non-crystalline Ge25As18Sb20S37 (at.%) / r2SCAN+rVV10 (remark: a learned potential made the glass) / ρ 4.292 g/cm³ / Young modulus 29.6 GPa / mean coordination number 2.91 / average distance between bonded atoms 2.462 Å / formation energy per atom (E_form) -0.0901 eV atom⁻¹
non-crystalline Ge10As22Sb10Te58 (at.%) / r2SCAN+rVV10 (remark: a learned potential made the glass) / ρ 5.526 g/cm³ / Young modulus 21.8 GPa / mean coordination number 2.62 / average distance between bonded atoms 2.706 Å / formation energy per atom (E_form) 0.0671 eV atom⁻¹
non-crystalline Ge17As20Te63 (at.%) / r2SCAN+rVV10 (remark: a learned potential made the glass) / ρ 5.327 g/cm³ / Young modulus 20.1 GPa / mean coordination number 2.63 / average distance between bonded atoms 2.654 Å / formation energy per atom (E_form) 0.0818 eV atom⁻¹
non-crystalline Si0.86Zr0.14O0.348N1.101 / r2SCAN+rVV10 (remark: a learned potential made the glass) / ρ 3.349 g/cm³ / Young modulus 194 GPa / mean number of nearest neighbours around a cation 4.27 / average distance between bonded atoms 1.811 Å / formation energy per atom (E_form) -1.57 eV atom⁻¹
non-crystalline As46Sb12Te42 (at.%) / a learned potential / ρ 5.433 g/cm³ / atomic number density 31.87 atoms/nm³ / mean coordination number 2.789
non-crystalline As30Te49Se21 (at.%) / r2SCAN+rVV10 (remark: a learned potential made the glass) / ρ 5.218 g/cm³ / Young modulus 17.3 GPa / mean coordination number 2.41 / average distance between bonded atoms 2.623 Å / formation energy per atom (E_form) 0.0772 eV atom⁻¹
non-crystalline Al0.63La0.37O0.879N0.414 / r2SCAN+rVV10 (remark: a learned potential made the glass) / ρ 4.629 g/cm³ / Young modulus 117 GPa / mean number of nearest neighbours around a cation 5.01 / average distance between bonded atoms 2.163 Å / formation energy per atom (E_form) -2.74 eV atom⁻¹
amorphous Si51Al38Ca11 oxynitride with 41% N / r2SCAN+rVV10 (remark: a learned potential made the glass) / ρ 2.974 g/cm³ / Young modulus 160 GPa / mean number of nearest neighbours around a cation 4.39 / average distance between bonded atoms 1.869 Å / formation energy per atom (E_form) -2.29 eV atom⁻¹